Simulation summary

Compound; System; Functional; Remark; Excess s-electron population in the atomic sphere over that of the same atom in the absence of the defect
amorphous mixed oxide of indium, gallium and zinc in the atomic proportions 5:1:6; "In atom (with a share of the trapped electrons; neighbours O at 2.10, 2.11, 2.23 and 2.25 Å; nearest metal In at 2.88 Å; 2.35 Å from the defect) at an O vacancy with one H 2.5 Å away (charge -1; as H on metal; the missing O was bonded to 3 In; the metals nearest to the vacant site are In at 1.9 Å, In at 2.2 Å, In at 2.4 Å, In at 2.5 Å and Ga at 3.6 Å)"; r2SCAN meta-GGA; "a learned potential made the glass; it may ionize in a larger cell; metals trap two of the electrons, and in HSE06 such forms are almost never as stable as charge +1; includes a lasting rearrangement of the glass"; 0.07
non-crystalline Ga2O3; "Ga atom (with a share of the trapped electrons; neighbours O at 1.87, 1.96 and 1.98 Å; nearest metal Ga at 2.68 Å; 1.61 Å from the defect) at an O vacancy (charge 0; the missing O was bonded to 3 Ga; nearest metals Ga at 1.6 Å, Ga at 1.8 Å, Ga at 2.1 Å, Ga at 3.1 Å and Ga at 3.3 Å)"; r2SCAN meta-GGA; a learned potential made the glass; 0.14
amorphous Ga-Zn oxide (Ga:Zn = 2:1); "Ga atom (with a share of the trapped electrons; neighbours O at 1.86, 1.87 and 1.92 Å; nearest metal Ga at 2.43 Å; 1.75 Å from the defect) at an O vacancy (charge 0; the missing O was bonded to 2 Ga and 1 Zn; nearest metals Ga at 1.4 Å, Ga at 1.7 Å, Zn at 2.3 Å, Ga at 3.1 Å and Ga at 3.1 Å)"; r2SCAN meta-GGA; a learned potential made the glass; 0.07
low-density a-InGaZnO4 model with ρ = 5.24 g·cm⁻³; "Ga atom (with a share of the trapped electrons; neighbours O at 1.85, 1.93 and 1.98 Å; nearest metal Ga at 2.55 Å; 1.46 Å from the defect) at an O vacancy (charge 0; the missing O was bonded to 2 Ga and 1 Zn; nearest metals Ga at 1.3 Å, Ga at 1.5 Å, Zn at 3.1 Å, Ga at 3.9 Å and In at 3.9 Å)"; r2SCAN meta-GGA; a learned potential made the glass; 0.10
amorphous mixed oxide of indium, gallium and zinc in the atomic proportions 1:2:1; "Ga atom (with a share of the trapped electrons; neighbours O at 1.86, 1.87 and 1.89 Å; nearest metal Ga at 2.49 Å; 5.09 Å from the defect) at interstitial H (charge -1; as a hydroxyl; nearest metals Zn at 2.3 Å, Ga at 2.6 Å, In at 2.7 Å, In at 2.7 Å and In at 2.8 Å)"; r2SCAN meta-GGA; "a learned potential made the glass; metals trap two of the electrons, and in HSE06 such forms are almost never as stable as charge +1; includes a lasting rearrangement of the glass"; 0.08
amorphous InGaO_x (In/Ga = 3/1); "Ga atom (with a share of the trapped electrons; neighbours O at 1.88, 1.88 and 1.93 Å; nearest metal Ga at 2.56 Å; 1.51 Å from the defect) at an O vacancy (charge 0; the missing O was bonded to 2 In and 2 Ga; nearest metals Ga at 1.5 Å, Ga at 1.7 Å, In at 2.5 Å, In at 2.7 Å and In at 3.6 Å)"; r2SCAN meta-GGA; a learned potential made the glass; 0.09
amorphous GaZnO_x (Ga/Zn = 1/1); "Zn atom (with a share of the trapped electrons; neighbours O at 1.85 and 2.33 Å; nearest metal Ga at 2.40 Å; 2.17 Å from the defect) at an O vacancy holding one H (charge -1; as H on metal; the missing O was bonded to 2 Ga and 1 Zn; nearest metals Ga at 1.7 Å, Ga at 2.0 Å, Zn at 2.2 Å, Ga at 3.6 Å and Ga at 3.6 Å)"; r2SCAN meta-GGA; "a learned potential made the glass; metals trap two of the electrons"; 0.20
amorphous In-Zn oxide (In:Zn = 1:1); "In atom (with a share of the trapped electrons; neighbours O at 2.14, 2.15 and 2.20 Å; nearest metal Zn at 2.71 Å; 1.45 Å from the defect) at an O vacancy (charge 0; the missing O was bonded to 1 In and 3 Zn; nearest metals In at 1.5 Å, Zn at 1.9 Å, Zn at 2.2 Å, Zn at 2.9 Å and Zn at 3.3 Å)"; r2SCAN meta-GGA; a learned potential made the glass; 0.17
amorphous In-Ga-Zn oxide (In:Ga:Zn = 1:1:2); "In atom (with a share of the trapped electrons; neighbours O at 2.15, 2.24, 2.32 and 2.33 Å; nearest metal Zn at 2.67 Å; 1.89 Å from the defect) at an O vacancy with one H 3.7 Å away (charge -1; as H on metal; the missing O was bonded to 2 Ga and 1 Zn; the metals nearest to the vacant site are Zn at 1.4 Å, In at 1.9 Å, Zn at 2.3 Å, Ga at 3.0 Å and Zn at 3.3 Å)"; r2SCAN meta-GGA; "a learned potential made the glass; metals trap two of the electrons, and in HSE06 such forms are almost never as stable as charge +1"; 0.12
amorphous mixed oxide of indium, gallium and zinc in the atomic proportions 2:1:2; "In atom (with a share of the trapped electrons; neighbours O at 2.02, 2.06 and 2.16 Å; nearest metal Zn at 2.70 Å; 1.62 Å from the defect) at an O vacancy (charge 0; the missing O was bonded to 1 In, 1 Ga and 1 Zn; nearest metals Ga at 1.6 Å, In at 1.6 Å, Zn at 2.0 Å, In at 3.3 Å and Zn at 3.4 Å)"; r2SCAN meta-GGA; a learned potential made the glass; 0.09
amorphous mixed oxide of indium, gallium and zinc in the atomic proportions 1:1:4; "Ga atom (with a share of the trapped electrons; neighbours O at 1.89, 1.90 and 2.00 Å; nearest metal Ga at 2.65 Å; 1.51 Å from the defect) at an O vacancy (charge 0; the missing O was bonded to 2 Ga and 2 Zn; nearest metals Ga at 1.5 Å, Ga at 1.6 Å, Zn at 2.5 Å, Zn at 2.8 Å and Zn at 3.3 Å)"; r2SCAN meta-GGA; "a learned potential made the glass; includes a lasting rearrangement of the glass"; 0.11
amorphous mixed oxide of indium, gallium and zinc in the atomic proportions 3:1:2; "In atom (with a share of the trapped electrons; neighbours O at 2.23, 2.25, 2.28 and 2.30 Å; nearest metal Zn at 3.10 Å; 1.66 Å from the defect) at an O vacancy with one H 3.3 Å away (charge -1; as H on metal; the missing O was bonded to 3 In and 1 Zn; the metals nearest to the vacant site are In at 1.7 Å, In at 2.1 Å, In at 2.5 Å, In at 2.7 Å and Zn at 3.7 Å)"; r2SCAN meta-GGA; "a learned potential made the glass; it may ionize in a larger cell; metals trap two of the electrons, and in HSE06 such forms are almost never as stable as charge +1"; 0.15